1. Mg8InSb7F40 [P1]: HSE06 theoretical energy gap including spin-orbit interaction 5.43 eV
2. Y17Bi6InO36 [P1]: HSEsol theoretical energy gap including spin-orbit interaction 3.30 eV, density ρ 6.37 g cm⁻³, energy relative to the most stable decomposition products 103 meV per atom